formula, symmetry, system, theory, result
CaBe2As2, P-3m1, -, DFT (r2SCAN), average LO phonon energy 41 meV
CuZnF4, C2/c, at 300 K, DFT (r2SCAN), grain-interior phonon thermal conductivity parallel to a at 100 nm grain size 3.0 W m⁻¹ K⁻¹; lattice contribution to the thermal conductivity along b within one grain of size 100 nm 1.4 W m⁻¹ K⁻¹; intragranular κ_lat along the c axis (grain size 100 nm) 2.7 W m⁻¹ K⁻¹
KGdTe2, R-3m, at 300 K, r²SCAN+rVV10, grain-interior phonon thermal conductivity parallel to a at 100 nm grain size 3.0 W m⁻¹ K⁻¹; lattice contribution to the thermal conductivity along b within one grain of size 100 nm 3.0 W m⁻¹ K⁻¹; intragranular κ_lat along the c axis (grain size 100 nm) 1.6 W m⁻¹ K⁻¹
KInBr3 (potassium indium bromide), P-3, -, r²SCAN and r²SCAN+rVV10, ε∞ 3.43; lattice contribution to the permittivity ε_latt 3.72; refractive index 1.85; birefringence 0.090; below-bandgap Fresnel reflectance 0.089; electronic polarizability αe 17.8 Å³ per formula unit